Computed values

[CCSD(T)//ωB97X-D3(BJ)] gas-phase dissociative ionization e⁻ + Ta(OEt)2 → Ta(OEt) + OEt⁺ (rearranged) + 2 e⁻ (remark: not checked against measurements; a ground state's spin is unsure; spin-contaminated): 0 K thermochemical limit for the reaction = 11.77 eV
[ωB97M-V//ωB97X-D3(BJ)] gas-phase ion-pair formation e⁻ + InCl2(hfac) → InCl(hfac)⁺ + Cl⁻ + e⁻, hfac: hexafluoroacetylacetonato (remark: not checked against measurements): 0 K thermochemical limit for the reaction = 7.98 eV
[CCSD(T)//ωB97X-D3(BJ)] gas-phase ion-pair formation e⁻ + ZrCl2(NMe2) → ZrCl2⁻ + NMe2⁺ (rearranged) + e⁻ (remark: not checked against measurements): 0 K thermochemical limit for the reaction = 8.42 eV
[CCSD(T)//ωB97X-D3(BJ)] gas-phase dissociative ionization e⁻ + GaF3(NHMe2) → GaF2(NHMe2)⁺ + F + 2 e⁻ (remark: not checked against measurements): 0 K thermochemical limit for the reaction = 12.57 eV